Simulation summary

With r²SCAN, we obtain for YbFe4Ge2 (P42/mnm) a DOS at E<sub>F</sub> with SOC of 1.07 per eV per atom. With r²SCAN, we obtain for Sn<sub>2</sub>Zr<sub>5</sub>Si<sub>2</sub> (Cmce, No. 64) a DOS at E<sub>F</sub> with SOC of 0.60 per eV per atom. With r²SCAN, we obtain for Sn<sub>3</sub>AlZn<sub>4</sub>Sr<sub>2</sub> (P-4m2, No. 115) a DOS at E<sub>F</sub> with SOC of 0.22 per eV per atom. With r²SCAN, we obtain for HfInMnS<sub>3</sub> (Cmcm, No. 63) a DOS at E<sub>F</sub> with SOC of 0.29 per eV per atom. Calculations on Sc3Ir4Si4 (Immm) with r²SCAN yield a DOS at E<sub>F</sub> with SOC of 0.37 per eV per atom and an atomisation energy per atom including spin-orbit effects of 6.17 eV per atom. With r²SCAN, we obtain for Ca3Ir (Pnma) a DOS at E<sub>F</sub> with SOC of 0.41 per eV per atom and an atomisation energy per atom including spin-orbit effects of 3.46 eV per atom. Calculations on CaSb3Se6 (P21/m) with r2SCAN+rVV10 yield a DOS at E<sub>F</sub> with SOC of 0.26 per eV per atom. With r²SCAN, we obtain for Ni2Pt3Zn4 (C2/m) a DOS at E<sub>F</sub> with SOC of 0.42 per eV per atom and an atomisation energy per atom including spin-orbit effects of 3.76 eV per atom. Calculations on HfTiZnN (Cmcm) with r²SCAN yield a DOS at E<sub>F</sub> with SOC of 0.45 per eV per atom and an atomisation energy per atom including spin-orbit effects of 5.41 eV per atom. With r²SCAN, we obtain for IrFeMg<sub>2</sub>Ge<sub>2</sub> (Ibam, No. 72) a DOS at E<sub>F</sub> with SOC of 0.22 per eV per atom. Calculations on Sn<sub>11</sub>La<sub>5</sub> (Immm, No. 71) with r²SCAN yield a DOS at E<sub>F</sub> with SOC of 0.46 per eV per atom. With r²SCAN, we obtain for Al<sub>2</sub>Ta<sub>2</sub>Ti<sub>3</sub> (R-3m, No. 166) a DOS at E<sub>F</sub> with SOC of 0.86 per eV per atom and an atomisation energy per atom including spin-orbit effects of 5.40 eV per atom. Calculations on Sn<sub>6</sub>SrBa (R-3m, No. 166) with r²SCAN yield a DOS at E<sub>F</sub> with SOC of 0.47 per eV per atom. Calculations on Mg3AuSn (Pmma) with r²SCAN yield a DOS at E<sub>F</sub> with SOC of 0.33 per eV per atom. Calculations on Al<sub>2</sub>InAu<sub>7</sub> (I4/mmm, No. 139) with r²SCAN yield a DOS at E<sub>F</sub> with SOC of 0.25 per eV per atom. With r²SCAN, we obtain for SnSc<sub>2</sub>Y (P4/mmm, No. 123) a DOS at E<sub>F</sub> with SOC of 0.65 per eV per atom. With r²SCAN, we obtain for SnInMg<sub>4</sub> (P4/mmm, No. 123) a DOS at E<sub>F</sub> with SOC of 0.27 per eV per atom. Calculations on La4SbAs3 (Pmmm) with r2SCAN+rVV10 yield a DOS at E<sub>F</sub> with SOC of 0.05 per eV per atom. Calculations on Au<sub>4</sub>Ge<sub>2</sub>Bi<sub>3</sub> (P-1, No. 2) with r²SCAN yield a DOS at E<sub>F</sub> with SOC of 0.42 per eV per atom. With r2SCAN+rVV10, we obtain for V<sub>2</sub>PtTe<sub>6</sub> (C2/m, No. 12) a DOS at E<sub>F</sub> with SOC of 0.59 per eV per atom. Calculations on Zn<sub>2</sub>AuBa<sub>6</sub>N (P2<sub>1</sub>/c, No. 14) with r²SCAN yield a DOS at E<sub>F</sub> with SOC of 0.58 per eV per atom. Calculations on MoW<sub>2</sub> (P-3m1, No. 164) with r²SCAN yield a DOS at E<sub>F</sub> with SOC of 0.42 per eV per atom. With r²SCAN, we obtain for C15 Fe<sub>2</sub>Np a DOS at E<sub>F</sub> with SOC of 1.17 per eV per atom. With r2SCAN+U+rVV10, we obtain for CuAgTl<sub>2</sub>Br<sub>5</sub> (Cmc2<sub>1</sub>, No. 36) a DOS at E<sub>F</sub> with SOC of 0.55 per eV per atom.